Simulation summary

r²SCAN+U gives SrFeTeO₆ (space group C2) a VB effective density of states at 300 K of 3.5e+20 cm⁻³, a VB1–VB2 splitting in the spin channel of the VBM of 0.95 eV and an energy separation between the spin-up and spin-down valence-band maxima of 0.89 eV.
r²SCAN+U gives Ba6Co11Ga2O26 (space group P-3m1) a VB effective density of states at 300 K of 8.2e+20 cm⁻³, a VB1–VB2 splitting in the spin channel of the VBM of 0.00 eV and an energy separation between the spin-up and spin-down valence-band maxima of 0.12 eV.
r²SCAN+U gives 12R-Rb₂LiFeF₆ (space group R3̄m) a VB effective density of states at 300 K of 2.4e+21 cm⁻³, a VB1–VB2 splitting in the spin channel of the VBM of 0.00 eV and an energy separation between the spin-up and spin-down valence-band maxima of 0.50 eV.
r²SCAN+rVV10 predicts that Hg₃PuS₂Cl₆ (space group C2/m) has a VB effective density of states at 300 K of 5.1e+19 cm⁻³, a VB1–VB2 splitting in the spin channel of the VBM of 0.04 eV and an energy separation between the spin-up and spin-down valence-band maxima of 0.29 eV.
DFT (r2SCAN) predicts that Cs₃Rh₂O₄ (space group Cmcm) has a VB effective density of states at 300 K of 5.6e+20 cm⁻³, a VB1–VB2 splitting in the spin channel of the VBM of 0.00 eV and an energy separation between the spin-up and spin-down valence-band maxima of 0.11 eV.
r²SCAN+U gives SrCrF₆ (space group Fm3̄m) a VB effective density of states at 300 K of 1.3e+21 cm⁻³, a VB1–VB2 splitting in the spin channel of the VBM of 0.00 eV and an energy separation between the spin-up and spin-down valence-band maxima of 1.50 eV.
r²SCAN+U gives AgMgCrCl6 (space group P-31c) a VB effective density of states at 300 K of 2.1e+20 cm⁻³, a VB1–VB2 splitting in the spin channel of the VBM of 0.00 eV and an energy separation between the spin-up and spin-down valence-band maxima of 0.03 eV.
DFT (r2SCAN) gives EuVO2(SeO3)2 (space group P-1) a VB effective density of states at 300 K of 3.1e+20 cm⁻³, a VB1–VB2 splitting in the spin channel of the VBM of 0.01 eV and an energy separation between the spin-up and spin-down valence-band maxima of 0.17 eV.
DFT (r2SCAN) predicts that Na₂NpF₈ (space group I4/mmm) has a VB effective density of states at 300 K of 1.3e+21 cm⁻³, a VB1–VB2 splitting in the spin channel of the VBM of 1.18 eV and an energy separation between the spin-up and spin-down valence-band maxima of 1.27 eV.
r²SCAN+U gives La₂NiInO₆ (space group P2₁/c) a VB effective density of states at 300 K of 2.5e+19 cm⁻³, a VB1–VB2 splitting in the spin channel of the VBM of 0.61 eV and an energy separation between the spin-up and spin-down valence-band maxima of 0.72 eV.
r²SCAN+U+rVV10 predicts that V(C₄O₄)(OH)·3H₂O (space group P1̄) has a VB effective density of states at 300 K of 3.3e+20 cm⁻³, a VB1–VB2 splitting in the spin channel of the VBM of 0.05 eV and an energy separation between the spin-up and spin-down valence-band maxima of 0.41 eV.
r²SCAN+rVV10 gives Cs₃Li₂PuCl₉ (space group P3̄m1) a VB effective density of states at 300 K of 4.4e+20 cm⁻³, a VB1–VB2 splitting in the spin channel of the VBM of 0.00 eV and an energy separation between the spin-up and spin-down valence-band maxima of 0.00 eV.
r²SCAN+rVV10 gives CePtSb (space group F4̄3m) a VB effective density of states at 300 K of 7e+20 cm⁻³, a VB1–VB2 splitting in the spin channel of the VBM of 1.24 eV and an energy separation between the spin-up and spin-down valence-band maxima of 0.38 eV.
r²SCAN+rVV10 predicts that K₃AcNp₂S₆ (space group C2/m) has a VB effective density of states at 300 K of 6.5e+19 cm⁻³, a VB1–VB2 splitting in the spin channel of the VBM of 0.00 eV and an energy separation between the spin-up and spin-down valence-band maxima of 2.14 eV.
r²SCAN+U+rVV10 gives KCuFeCl₅ (space group C2/c) a VB effective density of states at 300 K of 8.4e+19 cm⁻³, a VB1–VB2 splitting in the spin channel of the VBM of 0.30 eV and an energy separation between the spin-up and spin-down valence-band maxima of 0.38 eV.
DFT (r2SCAN) predicts that CaPuGe₂O₇ (space group C2) has a VB effective density of states at 300 K of 3e+20 cm⁻³, a VB1–VB2 splitting in the spin channel of the VBM of 0.19 eV and an energy separation between the spin-up and spin-down valence-band maxima of 1.54 eV.
r²SCAN+U gives Mo3O4(PO4)3 (space group P-1) a VB effective density of states at 300 K of 1.3e+20 cm⁻³, a VB1–VB2 splitting in the spin channel of the VBM of 0.07 eV and an energy separation between the spin-up and spin-down valence-band maxima of 1.34 eV.
DFT (r2SCAN) gives AcAlPuO₆ (space group P312) a VB effective density of states at 300 K of 3.4e+20 cm⁻³, a VB1–VB2 splitting in the spin channel of the VBM of 0.56 eV and an energy separation between the spin-up and spin-down valence-band maxima of 0.95 eV.
r²SCAN+rVV10 predicts that Rb₂SrNpS₄ (space group P2/m) has a VB effective density of states at 300 K of 1.1e+20 cm⁻³, a VB1–VB2 splitting in the spin channel of the VBM of 0.14 eV and an energy separation between the spin-up and spin-down valence-band maxima of 0.59 eV.
DFT (r2SCAN) predicts that HfNb₃(PO₄)₆ (space group R3) has a VB effective density of states at 300 K of 5.2e+20 cm⁻³.
r²SCAN+rVV10 predicts that Cs₂NaCmI₆ (space group Fm3̄m) has a VB effective density of states at 300 K of 3.1e+20 cm⁻³, a VB1–VB2 splitting in the spin channel of the VBM of 0.00 eV and an energy separation between the spin-up and spin-down valence-band maxima of 0.00 eV.
r²SCAN+U gives NaTiP₂O₇ (space group P2₁/c) a VB effective density of states at 300 K of 8.5e+20 cm⁻³, a VB1–VB2 splitting in the spin channel of the VBM of 0.00 eV and an energy separation between the spin-up and spin-down valence-band maxima of 2.64 eV.
r²SCAN+U predicts that post-perovskite Fe2O3 (space group Cmcm) has a VB effective density of states at 300 K of 2.5e+19 cm⁻³, a VB1–VB2 splitting in the spin channel of the VBM of 0.66 eV and an energy separation between the spin-up and spin-down valence-band maxima of 0.30 eV.
r²SCAN+U predicts that Rb2GeVF6 (space group Fm-3m) has a VB effective density of states at 300 K of 3.6e+21 cm⁻³, a VB1–VB2 splitting in the spin channel of the VBM of 0.00 eV and an energy separation between the spin-up and spin-down valence-band maxima of 2.44 eV.